Within optB88-vdW//rev-vdW-DF2, a Cp adlayer on aluminum-terminated NiAl(100) (surface cell area 1.49 nm²) (remark: not checked against measurements; a forced packing, past saturation) is found to have a mean formation energy per adsorbate (5.4 per nm², against CH4(g) and H2(g)) of 5.19 eV.
Within optB88-vdW//rev-vdW-DF2, an adlayer of HCOO on Ir(100) (1.19 nm² cell) is found to have a mean formation energy per adsorbate (0.8 per nm², against H2O(g), CH4(g) and H2(g)) of 0.84 eV, a mean formation energy per adsorbate (2.5 per nm², against H2O(g), CH4(g) and H2(g)) of 0.81 eV, a mean formation energy per adsorbate (3.4 per nm², against H2O(g), CH4(g) and H2(g)) of 0.79 eV, a mean formation energy per adsorbate (5.0 per nm², against H2O(g), CH4(g) and H2(g)) of 0.79 eV, a mean formation energy per adsorbate (6.7 per nm², against H2O(g), CH4(g) and H2(g)) of 0.78 eV and a mean formation energy per adsorbate (7.6 per nm², against H2O(g), CH4(g) and H2(g)) of 1.00 eV.
an adlayer of CH3O on Al/Cu-terminated θ-CuAl2(101) (1.41 nm² cell) was studied in r2SCAN+rVV10//rev-vdW-DF2 (remark: not checked against measurements; lies above a mixture of thinner and denser layers in rev-vdW-DF2), where its mean formation energy per adsorbate (2.8 per nm², against CH4(g), H2O(g) and H2(g)) equals -0.19 eV.
an adlayer of dmap on Al/Cu-terminated η2-CuAl(001) (axes b < c < a) (1.23 nm² cell, dmap: 1-dimethylamino-2-propoxide) was studied in optB88-vdW//rev-vdW-DF2 (remark: not checked against measurements; may be far too high, as forms that rebuild the surface were set aside), where its mean formation energy per adsorbate (4.1 per nm², against CH4(g), H2O(g), NH3(g) and H2(g)) equals 2.86 eV.
Within optB88-vdW//rev-vdW-DF2, HCOO adsorbed on Rh(100) (surface cell area 1.16 nm²) (remark: a forced packing, past saturation) is found to have a mean formation energy per adsorbate (11.2 per nm², against H2O(g), CH4(g) and H2(g)) of 2.08 eV and a mean formation energy per adsorbate (12.0 per nm², against H2O(g), CH4(g) and H2(g)) of 2.36 eV.
an adlayer of acac on Al/Ru-terminated RuAl(110) (1.77 nm² cell, acac: acetylacetonate) was studied in rev-vdW-DF2 (remark: not checked against measurements; the surface itself rearranges; a forced packing, past saturation), where its mean formation energy per adsorbate (4.5 per nm², against CH4(g), H2O(g) and H2(g)) equals 5.03 eV.